* ZnPtH6 in R-3: SevenNet-l3i5 (machine-learned potential) bulk modulus 32 GPa